Simulation summary

- BaSr3Sn2O8 (barium strontium tin oxide) (#8): DFT (LDA) (remark: doubtful: it includes the strain energy of another functional's geometry) enthalpy of mixing ΔH_mix from the Cmce end members Sr2SnO4 and Ba2SnO4 11.81 meV per atom
- CoAg2Cu intermetallic (#156), Cd_Cu center (next to 3 Ag, 3 Co and 6 Cu), Cd doping level: 8.33%: SOGGA (remark: doubtful: the cells may differ in a second way, such as a distortion that only some of them made, so their differences needn't come from the stated change) average DOS within approximately ±0.4 eV of the Fermi level 0.633 states/eV per atom, spin polarization P close to the Fermi level -49.12 %, total magnetization of the cell 21.21 μ_B
- TaRh2 intermetallic (#65), (010) surface, 17.9-Å-thick slab: r²SCAN+rVV10 average DOS within approximately ±0.2 eV of the Fermi level 0.506 states/eV per atom
- CCsO3 (#167), V_O⁰ center, supercell of 40 atoms: DFT-PBEsol (remark: doubtful) total magnetization of the cell 6 μ_B
- Hf2CrIr intermetallic (#123): DFT-PBEsol v_t (polycrystal) 2.117 km/s, Θ_D (elastic) 278.0 K
- SrIr2CuGa4 (R-3m): PET-OMat-S (machine-learned potential) bulk modulus K 76 GPa
- Pt2In3 intermetallic (#164), Zr_In center (6-fold site), 1-in-18 replacement: DFT-PBEsol (remark: doubtful) substitutional energy -0.72 eV
- TlGaF6 (thallium gallium fluoride) (#148): TPSSh calculated widest gap in the density of states around E_F 4.273 eV, calculated ε(lowest unoccupied) − ε(highest occupied) 4.273 eV
- Ag2I6Te (#162), 2D form, 4 layers thick: HISS+SOC calculated E_g 1.92 eV
- LaF3 (P63/m): DFT-HSE06 calculated widest gap in the density of states around E_F 9.750 eV, calculated ε(lowest unoccupied) − ε(highest occupied) 9.750 eV [experiment: LaF3 (P-3c1): band gap = 9.7 eV]
- Ag7CuAu intermetallic (#8): DFT-PBEsol bulk modulus K 127 GPa
- ZrAuGa intermetallic (#186), (11-20) surface, 8.7-Å-thick slab: optPBE-vdW (remark: doubtful: it includes the strain energy of another functional's geometry) surface energy γ 1.68 J/m^2
- Ca3N2 (calcium nitride) (#12), (100) surface, 19.4-Å-thick slab: r²SCAN+rVV10 EA 1.94 eV
- FeCoNi4 intermetallic (#6): AM05 average DOS within approximately ±0.4 eV of the Fermi level 1.062 states/eV per atom, spin polarization P close to the Fermi level -57.19 %, maximum site-projected spin moment 2.706 μ_B
- Ga7Te10 (gallium telluride) (#155), Pb_Te center (site 1 of 5), 1-in-20 replacement: DFT-PBEsol calculated widest gap in the density of states around E_F 0.464 eV, calculated ε(lowest unoccupied) − ε(highest occupied) 0.279 eV
- FeO (iron oxide) (#225): PBEsol+DMFT calculated E_g 2.83 eV